First-principles data

When a surface Ru atom (bonded to O and 9 Ru, and to Mo of the adsorbate; 1.1 Å below the adsorbate-free surface's top heavy atom) beside reacted MoOCl4 (split into Cl3MoO (on O and Ru) and Cl (on Ru)) on Ru(0001) surface with a 1/4 ML p(2×2) oxygen adlayer in hcp hollow sites (adsorption density 0.99 nm⁻²) is calculated with RPBE ΔSCF on r²SCAN+rVV10 geometries (remark: its lab check passed, but had no case like this; other products may be lower), the Ru 3d5/2 XPS peak position on a Fermi-referenced binding-energy scale calibrated with one measured line is 280.03 eV and the Ru 3d5/2 core-level shift with respect to the substrate line is 0.04 eV. We ran HSE on Ti on Si's site in 4H-SiC in P63mc (4H polytype, charge -1, spin 1/2, on the quasi-cubic site of Si, about C1 symmetry, nucleus: Ti with 4 C at 2.02 to 2.12 Å, part of the defect and with the most spin) (remark: transition-metal guests' couplings missed their lab check; not fully relaxed; sensitive to the k-mesh; much of the isotropic part may be the PAW potential's error; the orbital term is left out, and may be large) and found that its principal value of A(⁴⁷Ti) with the smallest magnitude is 10.4 MHz, its ⁴⁷Ti principal hyperfine coupling constant (intermediate in magnitude) is 20.8 MHz, its principal titanium-47 hyperfine parameter of greatest magnitude is 55.6 MHz and its core contribution to A_iso(⁴⁷Ti) is 48.6 MHz. We ran optB88-vdW//rev-vdW-DF2 on CH₃CHC* on Si-terminated NiSi₂(111) (remark: the same calculation in rev-vdW-DF2 missed its lab check) and found that its E_form using CH₄ gas and H₂ gas as references is 3.23 eV. When the gas-phase dissociative ionization e⁻ + SeH(vinyl) → SeH + C2H3⁺ + 2 e⁻ is calculated with CCSD(T)//ωB97X-D3(BJ) (remark: not checked against measurements), the thermodynamic threshold (T = 0 K) is 11.69 eV. We ran a collision-limit estimate on ωB97M(2)//PBE0-D3(BJ) on the gas-phase reaction MoCpMe(CO)3 → MoCpMe(CO)2 + CO (remark: not checked against measurements) and found that its log10 of the upper limit to the high-pressure-limit rate constant (s⁻¹) at 200 °C is 1.3, its log10 of the upper limit to the high-pressure-limit rate constant (s⁻¹) at 300 °C is 4.2 and its log10 of the upper limit to the high-pressure-limit rate constant (s⁻¹) at 400 °C is 6.3. We ran r²SCAN-D4//PBE0-D3(BJ) on the gas-phase reaction Sc(hfac)3 + H2O → Sc(OH)(hfac)2 + Hhfac (hfac: hexafluoroacetylacetonato) (remark: not checked against measurements) and found that its molar enthalpy of reaction, Δ_rH_m, at 298 K is 94.2 kJ mol⁻¹. When a tantalum dopant on a titanium site (Ta_Ti) in TiN is calculated with r²SCAN (remark: not checked against measurements), the isotropic elastic dipole (positive for lattice expansion) is 5.1 eV. We ran RPBE on the vanadium vacancy on the silicon/vanadium-terminated (11-20) face of C40-type VSi₂ (without reconstruction, thermodynamically most stable termination) (remark: the same calculation in r2SCAN missed its lab check on pure metals' adatoms; a lower path may exist; a lower form of the defect may exist; uses lower magnetic states in which it wasn't relaxed; this ideal face wouldn't be stable in equilibrium) and found that its migration energy along [001] is 3.58 eV and its activation energy for diffusion along [001] (formation + migration), stoichiometric crystal at 300 °C is 3.83 eV. We ran rev-vdW-DF2 on the surface reaction between Zn(C₂H₅)* and RhCl₃* giving Zn(C₂H₅)Cl* and RhCl₂* on rhodium (111) (remark: this method missed its lab check; only an estimate, as no saddle converged; a reactant or product has no intact minimum) and found that its transition-state energy relative to the separately adsorbed reactants is 0.02 eV. When C15 Mo₂Zr in Fd-3m ((111) surface orientation, in-plane transport direction orthogonal to [10-1], no grain boundaries, purely diffuse surface scattering) is calculated with r²SCAN + a Boltzmann size-effect model (remark: not checked against measurements; its bulk resistivity comes from a calculation that missed its lab check), the electrical resistivity at T = 295 K for a square cross-section interconnect line with 5 nm width is 36.8 uOhm cm, the electrical resistivity at T = 295 K for a square cross-section interconnect line with 10 nm width is 24.5 uOhm cm and the electrical resistivity at T = 295 K for a square cross-section interconnect line with 20 nm width is 18.4 uOhm cm. We ran RPBE on diffusion of the interstitial N along the Σ3 (111)[1-10] symmetric tilt grain boundary in CsCl-type RhAl (remark: not checked against measurements) and found that its segregation energy relative to the same defect in bulk RhAl (negative = favourable) is -1.07 eV. When the reaction SiH4* → SiH3* + H* on Si-terminated CoSi2(111) precovered with 3.6 CO per nm² (1.12 nm² cell) is calculated with r²SCAN+rVV10//rev-vdW-DF2 (remark: the same calculation in rev-vdW-DF2 missed its lab check on clean surfaces' barriers), the activation energy from the adsorbed reactant is 0.61 eV, the reverse barrier referenced to the products adsorbed separately is 1.29 eV and the energy of the activated complex relative to the reactant in the gas phase is 0.34 eV. When N_O in amorphous In-Ga oxide (In:Ga = 1:2) (O site, originally CN = 3 with r(O–Ga) = 1.86, 1.87, 2.06 Å, E_C − E_F = 0, w.r.t. ½N₂ and ½O₂) is calculated with r²SCAN (remark: a learned potential made the glass; not checked against measurements, and a related check on crystals missed; one site in one model), the E_form, charge state +1 is 5.76 eV and the E_form, charge state -1 is 3.91 eV. We ran r²SCAN-D4//ωB97X-D3(BJ) on the reactant complex of the gas-phase insertion GeH4 + GeH2 → GeH3GeH3 (singlet) (remark: not checked against measurements) and found that its ΔH(298 K) relative to separated reactants is -51.4 kJ mol⁻¹. When solid C8H12GeO8 (SMILES CC(=O)[O][Ge]([O]C(C)=O)([O]C(C)=O)[O]C(C)=O) (molecular crystal, space group P-421c, 2 formula units per primitive cell, hypothetical packing copied from the Si analogue) is calculated with rev-vdW-DF2 (remark: this method missed its lab check on differences between like compounds; this functional's sublimation energies depend on the pseudopotentials), the static-lattice sublimation energy is 119.4 kJ mol⁻¹, the ΔH_subl at T = 298 K is 113.7 kJ mol⁻¹, the energy cost of breaking up the lattice into free molecules without geometry relaxation is 136.5 kJ mol⁻¹ and the energy change on relaxing an isolated molecule from its crystal geometry is -17.1 kJ mol⁻¹. When the splitting of Al(CH₃)₃* into Al(CH₃)₂* and CH₃* on the Al₃Ta(110) surface with aluminum as the outermost layer is calculated with harmonic transition-state theory on rev-vdW-DF2 (remark: this method missed its lab check on barriers; the saddle is mainly another motion than the bond's breaking), the log10(k_f/s⁻¹) at 200 °C is 9.4, the log10(k_f/s⁻¹) at 300 °C is 10.0, the log10(k_f/s⁻¹) at 400 °C is 10.4, the lg(k_rev/s⁻¹) at 300 °C, site-normalised, unit coverages is 9.9 and the log10 of the probability of reaction per surface impingement from the gas at 300 °C is 0.0. When a neutral Ti vacancy in TiSi2 in Fddd (rich limits set by the pure elements or spontaneous vacancies, ignoring other compounds) is calculated with optB86b-vdW on r²SCAN geometries (remark: not checked against measurements), the defect formation energy (Ti-rich) is 3.96 eV and the defect formation energy (Si-rich) is 2.30 eV. When B-substituted Si₃Ge (P-4m2, 12.5% of the Ge sublattice, dopant concentration 1.5×10²¹ cm⁻³) (ordered alloy, neutral dopants in a periodic supercell, undoped r2SCAN lattice parameters, without SOC) is calculated with r²SCAN (remark: the same calculation in HSE06 missed its lab check), the calculated Δ(E_C − E_V) of the pristine host with the same density p of jellium-compensated holes is 0.032 eV, the optical effective mass m*_opt of the dopant-free host with as many holes and a uniform neutralizing background is 0.376 m₀ and the unscreened plasma energy of the pristine host with as many holes and a uniform compensating background charge is 2.35 eV. When Si-terminated C54 TiSi2(010) under a thin melt-quenched TiN layer (layer of 44 atoms per nm², mean of 2 samples, cut with its top layer 0.72 Å above the next (Ti) layer, 163 Å² surface cell, with a the shortest axis and c the longest) is calculated with PBEsol + Boltzmann transport (remark: the same calculation in r2SCAN missed its lab check on pure metals; a learned potential made the layer; the bare face reconstructs in this cell; so thin a layer can crystallize, which makes the result depend on the cell), the diffuse scattering fraction 1 - p (0 for specular scattering) is 0.799, the thickness-normalized surface resistivity contribution, Δρ·t per surface, thick film, current-direction average is 15.49 μΩ cm nm, the thickness-normalized surface resistivity contribution, Δρ·t per surface, thick film, [100] current direction is 14.73 μΩ cm nm and the thickness-normalized surface resistivity contribution, Δρ·t per surface, thick film, [001] current direction is 16.27 μΩ cm nm. We ran B3LYP-D4/C-PCM on the second intermediate in the aqueous cleavage of the Si-Ge bond of SiH(SiH3)2-GeH3 (a cluster model of SiGe) by F⁻ (3 further explicit waters, etchant at 1 mol/L, associative path; at this point: with the bond broken and a new group on the center) and found that its Si–Ge distance to the leaving group is 3.566 angstrom, its new-bond length d(Si–F) is 1.692 angstrom and its bond angle between the newly attached and departing groups is 167 degrees. We ran HSE on a vacancy of O next to a vacancy of Si in Si2N2O in Cmc21 (charge -1, spin 1/2, about C1 symmetry, nucleus: N with 3 Si at 1.71 to 1.76 Å, 2.66 Å from the atom with the most spin) and found that its integrated p spin density inside the atomic PAW sphere is 0.029 electrons. When a 5-layer stack of MoS2 in AbA BcB CaC BcB AbA stacking (anion positions in capital letters, lowest atomic plane first) is calculated with rev-vdW-DF2 (remark: not checked against measurements), the in-plane lattice parameter a constrained to the monolayer value is 3.163 angstrom, the interlayer binding energy per interface is 22.66 meV Å⁻², the electrostatic potential step Δφ across the slab (vacuum above minus below) is 0.0 mV and the vertical 2D polarization (up is positive) is 0.000 pC/m. When the reaction Hf* + 4 F* + 3 H2(g) → Hf vacancy + HfH3F(g) + 3 HF(g) at a top Hf atom (originally bonded to 5 F and 1 O) on amorphous HfO₂ (6.7 F nm⁻²) (1.19 nm² slab cell) is calculated with r²SCAN+rVV10 (remark: this method missed its lab check on which materials etch; one patch of a glass that a learned potential made; the surface is metastable, as it has a lower form), the overall energy of reaction per atom etched is 11.31 eV. We ran r²SCAN+rVV10 on the etch step (*O)2Si(CH3)2 + H2O(g) → (*O)2Si(CH3)(OH) + CH4(g) (H2O replacing CH3) on amorphous SiO2 with 4.1 Si-CH3 per nm² (at the Si that starts bonded to O at 1.64, O at 1.65, C at 1.84 and C at 1.85 Å, whose 1.85 Å bond breaks, 1.45 nm² cell) (remark: one patch of a glass that a learned potential made; one site of one small amorphous model) and found that its highest occupied orbital energy of the initial slab on the absolute vacuum scale is -7.25 eV, its slab LUMO energy vs. vacuum before the reaction step is -1.11 eV and its Δμ_z per cell (TS − initial surface, z pointing out of the surface) is 0.05 e Å.